one adsorbed Rh atom at a B-type step (triangular microfacet) of Rh(111) with an alternating Rh–Ge step edge | transition-state theory on RPBE with PBEsol's prefactor (remark: the same calculation in r2SCAN+rVV10 missed its lab check on barriers; the adatom is metastable, as it's lower once it enters or rearranges the surface; the added element's arrangement is assumed) | rate per path of descending the step by a hop (25 °C): 63000 s⁻¹ | rate per path of descending the step by a hop (100 °C): 2e+06 s⁻¹ | rate per path of descending the step by a hop (250 °C): 1.1e+08 s⁻¹ | rate per path of descending the step by a hop (400 °C): 9.8e+08 s⁻¹
single Cu adatom at a close-packed step on Cu(100) with Ti in every other edge site | transition-state theory on PBEsol (remark: the same calculation in r2SCAN+rVV10 missed its lab check on barriers; the added element's arrangement is assumed) | rate per path of descending the step by a hop (25 °C): 0.44 s⁻¹ | rate per path of descending the step by a hop (100 °C): 180 s⁻¹ | rate per path of descending the step by a hop (250 °C): 170000 s⁻¹ | rate per path of descending the step by a hop (400 °C): 7.8e+06 s⁻¹
one adsorbed Ir atom at a B-type step (triangular microfacet) of Ir(111) with an alternating Ir–Sn step edge | transition-state theory on r2SCAN+rVV10 (remark: this method missed its lab check on barriers; the search for paths was incomplete; the adatom is metastable, as it's lower once it enters or rearranges the surface; a saddle lies slightly off the traced path; the added element's arrangement is assumed) | rate per path of descending the step by a hop (25 °C): 0.00030 s⁻¹ | rate per path of descending the step by a hop (100 °C): 0.43 s⁻¹ | rate per path of descending the step by a hop (250 °C): 1700 s⁻¹ | rate per path of descending the step by a hop (400 °C): 170000 s⁻¹
lone Ru adatom at a B step of Ru(0001) whose edge carries Cu in every third site, the step having a triangular microfacet | transition-state theory on RPBE with PBEsol's prefactor (remark: the same calculation in r2SCAN+rVV10 missed its lab check on barriers; functionals disagree on its spin; the added element's arrangement is assumed) | rate per path of descending the step by a hop (25 °C): 7.8 s⁻¹ | rate per path of descending the step by a hop (100 °C): 1600 s⁻¹ | rate per path of descending the step by a hop (250 °C): 720000 s⁻¹ | rate per path of descending the step by a hop (400 °C): 2.1e+07 s⁻¹
a single Ta adatom at a close-packed step of Mo(110) | transition-state theory on RPBE with r2SCAN+rVV10's prefactor (remark: the same calculation in r2SCAN+rVV10 missed its lab check on barriers) | rate per path of descending the step by a hop (25 °C): 2.1e-15 s⁻¹ | rate per path of descending the step by a hop (100 °C): 5.5e-10 s⁻¹ | rate per path of descending the step by a hop (250 °C): 0.00082 s⁻¹ | rate per path of descending the step by a hop (400 °C): 2.2 s⁻¹